Calculated properties

Ta4Te5Se (space group Pm) by SOGGA (remark: doubtful: it includes the strain energy of another functional's geometry) => ΔE_mix vs. P21/m Ta2Se3 and P21/m Ta2Te3 -25.89 meV atom⁻¹